DFT results

crystal & symmetry & system & functional & result \\
\hline
BaSrAuI & No. 160 & 197Au nuclear gamma resonance (NGR) spectrum & r²SCAN+rVV10 & quadrupole splitting (Au) 0.77 mm/s; field gradient Vzz (Au) 7.22 ×10²¹ V/m²; field gradient's asymmetry (Au) 0.00 \\
BaPdO$_{2}$ & No. 63 & - & r2SCAN & electron polaron mass 6.1 m_e \\
BaGaF$_{6}$ & No. 166 & - & r2SCAN & spin wave stiffness 326 meV Å²; exchange stiffness 1.2 pJ/m \\
Zr$_{2}$CoAu & No. 38 & 197Au nuclear gamma resonance (NGR) spectrum & r2SCAN & quadrupole splitting (Au) 3.86 mm/s; field gradient Vzz (Au) 36.3 ×10²¹ V/m²; field gradient's asymmetry (Au) 0.09 \\